(001)-oriented Ce3GeTe2 surface (C2/m) | DFT-r2SCAN (remark: on (001), next to Ce) | DFT-r2SCAN reaction barrier for NH3 dissociation from the adsorbed molecular precursor: 1.00 eV | NH3 dissociated-state energy with the fragments next to each other (r2SCAN meta-GGA): -2.10 eV | E_TS for NH3 dissociation in r2SCAN: -0.088 eV
(01-12)-oriented LaMgNi2Ge2 surface (P-3m1) | DFT-r2SCAN (remark: on (01−12), nearest to La and Ni) | DFT-r2SCAN reaction barrier for NH3 dissociation from the adsorbed molecular precursor: 0.67 eV | E_TS for NH3 dissociation in r2SCAN: -0.32 eV | NH3 dissociated-state energy with the fragments next to each other (r2SCAN meta-GGA): -1.64 eV
TiTa2Nb2 (I4/mmm), (001) surface | DFT-r2SCAN (remark: on the Ti side of (001), next to Ti) | DFT-r2SCAN reaction barrier for NH3 dissociation from the adsorbed molecular precursor: 0.64 eV | E_TS for NH3 dissociation in r2SCAN: -0.292 eV
(111)-oriented half-Heusler MgCuSn surface | DFT-r2SCAN (remark: on the Mg side of (111), N next to Mg, H to Cu) | DFT-r2SCAN reaction barrier for NH3 dissociation from the adsorbed molecular precursor: 1.16 eV | E_a(NH3(g) dissociative adsorption, r2SCAN): 0.16 eV | E_TS for NH3 dissociation in r2SCAN: 0.156 eV